Simulation summary

triclinic ordered GeSe0.75S0.25 (space group #2), substitutional Gd on the Ge site, chemically ordered alloy, 2i lattice site, coordination shell of 1 S and 2 Se with mean radius 2.53 Å by HSE06 (remark: a further charge may be stable; this method missed its lab check) -> highest stable charge 1 e, lowest stable charge 0.00 e
cubic ordered Mg0.75Cd0.25Te (space group #215), point defect Hf_Cd, ordered alloy by r2SCAN+rVV10 with HSE06 band edges -> highest stable charge 2 e, lowest stable charge 0.00 e